Calculated properties

Within PBE0-D3(BJ)//ωB97X-D3(BJ), the dissociation of gaseous SeCl(NH₂) into SeCl and NH₂ (remark: not checked against measurements) is found to have a bond dissociation energy at 0 K of 2.58 eV. Within r2SCAN-D4//ωB97X-D3(BJ), the gas-phase dissociation Hf(NEtMe) → Hf + NEtMe (remark: not checked against measurements; an atom's spin-orbit lowering may be too small) is found to have a bond dissociation energy at 0 K of 3.81 eV. Within r2SCAN-D4//ωB97X-D3(BJ), the gas-phase dissociation PCl2(NCO) → PCl2 + NCO (remark: not checked against measurements) is found to have a bond dissociation energy at 0 K of 3.42 eV. Within PBE0-D3(BJ)//ωB97X-D3(BJ), the gas-phase dissociation Nb(NtBu)F3 → Nb(NtBu)F2 + F (remark: not checked against measurements) is found to have a bond dissociation energy at 0 K of 6.07 eV. Within PBE0-D3(BJ)//ωB97X-D3(BJ), the gas-phase dissociation Se(SiMe3)F → SeF + SiMe3 (remark: not checked against measurements) is found to have a bond dissociation energy at 0 K of 3.30 eV. Cl atom loss from gaseous HfCl₃(NCO) to form HfCl₂(NCO) was studied in r2SCAN-D4//ωB97X-D3(BJ) (remark: not checked against measurements), where its bond dissociation energy at 0 K equals 5.29 eV. Within r2SCAN-D4//ωB97X-D3(BJ), F atom loss from gaseous RuF₂ to form RuF (remark: not checked against measurements) is found to have a bond dissociation energy at 0 K of 5.44 eV. Within r2SCAN-D4//ωB97X-D3(BJ), the gas-phase dissociation HfCpCl2 → HfCpCl + Cl (remark: not checked against measurements; a ground state's spin is unsure) is found to have a bond dissociation energy at 0 K of 5.37 eV. the dissociation of gaseous Fe(CO)₂(NO) into Fe(CO)(NO) and CO was studied in B2GP-PLYP-D3(BJ)//ωB97X-D3(BJ) (remark: not checked against measurements), where its bond dissociation energy at 0 K equals 1.41 eV. I atom loss from gaseous SiFBr₂I to form SiFBr₂ was studied in PBE0-D3(BJ)//ωB97X-D3(BJ) (remark: not checked against measurements), where its bond dissociation energy at 0 K equals 3.07 eV. Within B2GP-PLYP-D3(BJ)//ωB97X-D3(BJ), the gas-phase dissociation In(hfac) → In + hfac (hfac: hexafluoroacetylacetonato) (remark: not checked against measurements) is found to have a bond dissociation energy at 0 K of 4.50 eV. Within CCSD(T)//ωB97X-D3(BJ), the gas-phase dissociation MoMeCl2 → MoMeCl + Cl (remark: not checked against measurements) is found to have a bond dissociation energy at 0 K of 4.06 eV. Within ωB97M-V//ωB97X-D3(BJ), the gas-phase dissociation Bi(NH2) → Bi + NH2 (remark: not checked against measurements) is found to have a bond dissociation energy at 0 K of 2.07 eV. the gas-phase dissociation SiEtF → SiEt + F was studied in PBE0-D3(BJ)//ωB97X-D3(BJ) (remark: not checked against measurements), where its bond dissociation energy at 0 K equals 6.09 eV. the gas-phase dissociation Hf(NMe2) → Hf + NMe2 was studied in B2GP-PLYP-D3(BJ)//ωB97X-D3(BJ) (remark: not checked against measurements; an atom's spin-orbit lowering may be too small), where its bond dissociation energy at 0 K equals 4.03 eV. Within ωB97M-V//ωB97X-D3(BJ), the gas-phase dissociation SnCl3(NHMe) → SnCl3 + NHMe (remark: not checked against measurements) is found to have a bond dissociation energy at 0 K of 2.73 eV. O atom loss from gaseous OsOCl to form OsCl was studied in PBE0-D3(BJ)//ωB97X-D3(BJ) (remark: not checked against measurements), where its bond dissociation energy at 0 K equals 5.91 eV. H atom loss from gaseous AsH(CF₃) to form As(CF₃) was studied in ωB97M-V//ωB97X-D3(BJ) (remark: not checked against measurements), where its bond dissociation energy at 0 K equals 2.94 eV. the gas-phase dissociation GeMeF2 → GeF2 + CH3 was studied in r2SCAN-D4//ωB97X-D3(BJ) (remark: not checked against measurements), where its bond dissociation energy at 0 K equals 1.02 eV. the gas-phase dissociation IrCp(CO)(N2) → Ir(CO)(N2) + Cp was studied in r2SCAN-D4//ωB97X-D3(BJ) (remark: not checked against measurements), where its bond dissociation energy at 0 K equals 3.44 eV. Within PBE0-D3(BJ)//ωB97X-D3(BJ), the gas-phase dissociation SnF4(CO) → SnF4 + CO (remark: not checked against measurements) is found to have a bond dissociation energy at 0 K of 0.26 eV. Within r2SCAN-D4//ωB97X-D3(BJ), the gas-phase dissociation AlH(nBu) → AlH + nBu (remark: not checked against measurements) is found to have a bond dissociation energy at 0 K of 1.91 eV. Within B2GP-PLYP-D3(BJ)//ωB97X-D3(BJ), the gas-phase dissociation Ir(hfac)(CO) → Ir(hfac) + CO (hfac: hexafluoroacetylacetonato) (remark: not checked against measurements) is found to have a bond dissociation energy at 0 K of 3.09 eV. the gas-phase dissociation AuMe(N2) → Au(N2) + CH3 was studied in ωB97M-V//ωB97X-D3(BJ) (remark: not checked against measurements; a ligand is only loosely held, with no true bond), where its bond dissociation energy at 0 K equals 3.09 eV. Within r2SCAN-D4//ωB97X-D3(BJ), the gas-phase dissociation GeH2(NMe3) → GeH2 + NMe3 (remark: not checked against measurements) is found to have a bond dissociation energy at 0 K of 1.28 eV. the gas-phase dissociation CF3C≡CH → CF3CC + H (parent molecule: 3,3,3-trifluoropropyne) was studied in CCSD(T)//ωB97X-D3(BJ) (remark: not checked against measurements), where its bond dissociation energy at 0 K equals 5.76 eV. Within CCSD(T)//ωB97X-D3(BJ), the gas-phase dissociation IMe → C4H5N2 (SMILES C[N+]1=[C-][N]C=C1) + CH3 (parent molecule: 1,3-dimethylimidazol-2-ylidene) (remark: not checked against measurements) is found to have a bond dissociation energy at 0 K of 3.24 eV. Within r2SCAN-D4//ωB97X-D3(BJ), the gas-phase dissociation GeMe3(O2CH) → GeMe3 + O2CH (remark: not checked against measurements) is found to have a bond dissociation energy at 0 K of 4.21 eV. Within CCSD(T)//ωB97X-D3(BJ), H atom loss from gaseous SiH₂(OH₂) to form SiH(OH₂) (remark: not checked against measurements) is found to have a bond dissociation energy at 0 K of 3.28 eV. the gas-phase dissociation W(CO)(NH3) → W(NH3) + CO was studied in ωB97M-V//ωB97X-D3(BJ) (remark: not checked against measurements), where its bond dissociation energy at 0 K equals 1.44 eV. Within PBE0-D3(BJ)//ωB97X-D3(BJ), Ir(NH₃) → Ir + NH₃ (gas phase) (remark: not checked against measurements) is found to have a bond dissociation energy at 0 K of 0.94 eV. H atom loss from gaseous HNO₃ to form NO₃ (parent molecule: nitric acid) was studied in B2GP-PLYP-D3(BJ)//ωB97X-D3(BJ) (remark: not checked against measurements), where its bond dissociation energy at 0 K equals 4.30 eV.